{"formula": "ZnSnBi2", "sg": "I-42d", "case": "(102) surface", "xc": "DFT (r2SCAN)", "work function [eV]": 4.27}
{"formula": "AlInMgTe4", "sg": "I-4, #82", "xc": "r2SCAN+rVV10", "formation energy [eV per atom]": -0.65}